DFT results

Crystal	Case	Theory	Remark	Net Nb growth per cycle (200 °C) [atoms/nm²]	Net Si growth per cycle (200 °C) [atoms/nm²]	Net Nb growth per cycle (400 °C) [atoms/nm²]	Net Si growth per cycle (400 °C) [atoms/nm²]
thermally activated (plasma-free) ALD of NbSi2 on NbSi2(10-12) with Si termination, half-cycles in the order NbCl5, SiH3CH3	doses: 10 Pa for 2 s then 100 Pa for 10 s, with 5 s purges	a mean-field microkinetic model on RPBE//rev-vdW-DF2 (worse than guessing on published processes)	this model missed its lab check; some by-products' volatility is assumed; saturation is unsure, as dense layers rebuild the surface; no growth of NbSi2, with solid C favoured; that may be false, as this functional puts deposition too far uphill	0.00	0.00	0.12	0.24